Calculated properties

HfZrTi2Ta4Ge4 in Amm2; LAK (remark: doubtful: it includes the strain energy of another functional's geometry); energy of mixing from HfTiTa2Ge2 and ZrTiTa2Ge2 in the I4mm structure: 0.297 meV/atom